We ran PBE0-D3(BJ)//ωB97X-D3(BJ) on dissociative electron attachment to gas-phase SiH2Br yielding SiHBr⁻ + H (remark: not checked against measurements) and found that its thermodynamic threshold energy at 0 K is 1.15 eV.